Calculated properties

PW91 run on intermetallic Co2RuAl3 in #164 (remark: doubtful: it includes the strain energy of another functional's geometry) finished: energy of mixing from RuAl and CoAl in the Pm-3m structure = -16.70 meV/atom